Simulation summary

Formula  Symmetry  System  Method  Remark  Formation energy [eV]
sillenite Bi12SiO20  -  neutral vacant silicon site (VSi), Si-rich limit  r²SCAN  -  11.26
Ba2Ru7O18  P-1  neutral vacant barium site (VBa), Ba-rich limit  r²SCAN  -  8.35
CaYRhPd  F-43m  neutral Pd vacancy, Pd-rich  r²SCAN  -  1.39
AlTi7N8  Fm-3m  neutral vacant nitrogen site (VN), Wyckoff 8c, x = 0.25, y = 0.25, z = 0.25, nitrogen-rich  r²SCAN  -  2.98
Ag3PSe4  Pmn21  neutral vacant silver site (VAg), Ag-rich growth, Wyckoff site 4b at x = 0.2, y = 0.28, z = 0.38  r²SCAN  -  0.47
CuAl2-type Zr2Ni  -  neutral vacant nickel site (VNi), Ni-rich limit  r²SCAN  -  1.92
PmTh2Pd  Cmcm  neutral vacant thorium site (VTh), Th-rich limit  r²SCAN  -  2.30
Cs4KLiFe2F12  R-3m  neutral vacant fluorine site (VF), Wyck. 18h, x/a = 0.14, y/b = 0.86, z/c = 0.46, F-rich chemical potentials  r²SCAN+U  -  4.38
perovskite KNiF3  Pm-3m  neutral vacant potassium site (VK), K-rich limit  r²SCAN+U  -  6.38
Mg15Cr  P-6m2  neutral vacant chromium site (VCr), Cr-rich limit  r²SCAN  -  0.34
SrCo2(PO4)2  P-1  neutral vacant strontium site (VSr), Sr-rich limit  r²SCAN+U  -  10.47
In4As3P  P-43m  neutral vacant arsenic site (VAs), As-rich limit  r²SCAN+rVV10  -  2.84
ZrAu4  Pnma  neutral vacant zirconium site (VZr), Zr-rich limit  r²SCAN  -  3.06
NiPt8  I4/mmm  neutral Pt vacancy, site 8h at 0.34 0.34 0, Pt-rich  r²SCAN  -  0.77
In3AlAs4  P-43m  neutral vacant indium site (VIn), In-rich limit  r²SCAN+rVV10  -  4.00
SrCr2O4  Pmmn  neutral vacant chromium site (VCr), 4e site (0.25, 0.01, 0.5), under Cr-rich conditions  r²SCAN+U  -  5.99
γ-Cu3Sn  -  neutral vacant copper site (VCu), Wyckoff 8c, x = 0.25, y = 0.25, z = 0.25, copper-rich  r²SCAN  Another defect let the crystal relax to a form that is 14 meV per atom lower, so the crystal is unstable at 0 K, and these numbers are for the undistorted form  -0.72
CaMg2Ni9  R-3m  neutral vacant calcium site (VCa), Ca-rich limit  r²SCAN  -  3.24
CaMoO3  Pnma  neutral vacant oxygen site (VO), lattice site 8d, (x, y, z) = (0.21, 0.55, 0.69), μ_O at the O-rich limit  r²SCAN+U  -  5.26
Cd5TeS4  I-4m2  neutral vacant tellurium site (VTe), Te-rich limit  r²SCAN+rVV10  -  2.31
alpha-IrSn4  -  neutral vacant tin site (VSn), Wyckoff position 3b (0.08, 0, 5/6), Sn-rich conditions  r²SCAN  -  0.20
Sr2CuFeO3S  P4/nmm  neutral Fe vacancy, Fe-rich  r²SCAN  -  3.43
BaCrS2  P4/nmm  neutral Cr vacancy, Cr-rich  r²SCAN  -  0.30
B13C2  R-3m  neutral B vacancy, site 3a at 0 0 0, B-rich  r²SCAN  -  0.86